Fe5Ni6Ga (C2/m) | r2SCAN | theoretical density 8.565 g/cc | avg. NN distance r_NN 2.472 Å | lattice parameter along the a axis 12.32 Å | unit cell dimension b 5.123 Å | c-axis lattice parameter 4.310 Å | angle between the a and c axes of the conventional cell 91.58 deg
C22H16N2 (P2_1/c), at 2 gigapascals | vdW-DF | calculated E_g 1.88 eV
PbN3Cl (P2_1/m) | LDA (remark: doubtful) | reciprocal of the direction-averaged inverse hole effective mass 0.851 m_e
YGaCl6 (R-3), in the BiGaCl6 lattice | PBEsol | bulk elastic modulus 21 GPa
CTe2 (P4_2/mnm) | r²SCAN+rVV10 | volume 35.7 Å3/atom
RbMg3CdP3 (Pmm2), in the CsMg3CdP3 lattice | r2SCAN | Debye temperature from elastic wave velocities 235.8 K
Mg2Ta2O7 (C2/m) | r2SCAN | volume 13.5 Å3/atom
HfTi2Se6 (C2/m), -0.8% biaxial strain in the (001) plane | r2SCAN | volume 24.1 Å3/atom
Ba2Sc2S5 (Ima2), in the Ba2Lu2S5 lattice | PBEsol | m_e* 0.47 m_e
Al6NAs5 (R3) | PBEsol | calculated smallest direct gap 0.384 eV
BiSb3P4Se4 (P1) | r²SCAN+D3(BJ) | Hill shear modulus 11.64 GPa | aggregate Young's modulus Y (VRH) 28.98 GPa | Poisson's ratio ν_H in the Hill approximation 0.245
ordered Si0.5Ge0.5O2 (P2_1/c), in the TiGeO4 lattice | HSEsol | calculated smallest direct gap 2.950 eV
Mg2Hg2ZnTe5 (I-4m2), +2% biaxial strain in (001), no Poisson relaxation | vdW-DF-C09 | m_e* 0.06 m_e
Hf2Mn3Ir (R-3m), 120-degree spin ordering | PBEsol | electronic DOS in a window of about ±0.2 eV centered on the Fermi energy 1.172 states/eV per atom | largest local magnetic moment (spin contribution) 1.263 Bohr magnetons | E − E(FM start) -17.59 meV per Mn atom
K2Sb2SSe3 (P1), at 2 gigapascals | PBEsol | reciprocal of the direction-averaged inverse hole effective mass 0.479 m_e
Zn2LaAuTe4 (P2/m), at 3 GPa | PET-OMat-S (machine-learned potential) | volume 26.4 Å3/atom